Within r2SCAN with semicore states, an O atom (bonded to 2 In and 1 Zn at 1.86 to 2.06 Å) in amorphous InGaZnO4 of low density (5.53 g/cm³) (defect-free, quenched sample 8) (remark: such values missed their lab check; a learned potential made the glass) is found to have a quadrupole coupling C_Q of ¹⁷O of 5.30 MHz.